{"formula": "non-crystalline HfO2 carrying 6.7 OH per nm² of surface", "case": "surface O atom (bonded to H and Hf, and to Hf of the adsorbate; accepting an H bond from O, donating an H bond to O; 2.5 Å below the adsorbate-free surface's top heavy atom; one of 2 alike) beside the adsorbed product of the step O-H* + O-Hf(NMe2)3* → (O)2Hf(NMe2)2* + HNMe2 (earlier: Hf(NMe2)4 binds at O-H and loses NMe2 as HNMe2), 0.84 nm⁻² coverage", "xc": "r2SCAN+rVV10", "remark": "one small patch, and a learned potential made the glass; the product may have lower forms", "bond length O-H [Å]": 0.97, "bond length O-Hf [Å]": 2.35, "bond length O-Hf (to the adsorbate) [Å]": 2.13, "hydrogen-bond length from H to its acceptor (accepted from O) [Å]": 1.64, "hydrogen-bond length from H to its acceptor (donated to O) [Å]": 2.14}
{"formula": "hydroxylated wurtzite ZnO(0001), with 5.6 bridging OH per nm²", "case": "surface O atom (bonded to 2 H and Zn; donating 2 H bonds to F; 0.6 Å above the adsorbate-free surface's top heavy atom) beside reacted NF3 (split into NO (with O from the slab, on O) and 3 × F (on Zn)), coverage 0.92 per nm²", "xc": "r2SCAN+rVV10", "remark": "the slab has an unscreened polarization field; other products may be lower", "bond length O-H [Å]": 0.99, "bond length O-Zn [Å]": 2.06, "shortest hydrogen-bond length from H to its acceptor (donated to F) [Å]": 1.70}
{"formula": "bixbyite In2O3 exposing an adsorbate-free (111) plane", "case": "surface O atom (bonded to H and 3 In; 0.1 Å above the adsorbate-free surface's top heavy atom) beside reacted H2O2 (split into HO2 (on In) and H (on O)), 0.56 nm⁻² coverage", "xc": "r2SCAN+rVV10", "remark": "other products may be lower", "bond length O-H [Å]": 0.96, "shortest bond length O-In [Å]": 2.31, "longest bond length O-In [Å]": 2.35}
{"formula": "α-cristobalite SiO2(101) with 4.9 single silanols per nm²", "case": "surface O atom (bonded to H and Si, and to Mn of the adsorbate; level with the adsorbate-free surface's top heavy atom) beside the adsorbed product of the step O-Mn(EtCp)* + H2S → O-Mn(SH)* + EtCpH (earlier: Mn(EtCp)2 binds at O-H and loses EtCp as EtCpH), coverage 0.61 per nm²", "xc": "r2SCAN+rVV10", "remark": "the product may have lower forms", "bond length O-H [Å]": 0.97, "bond length O-Si [Å]": 1.64, "bond length O-Mn (to the adsorbate) [Å]": 2.39}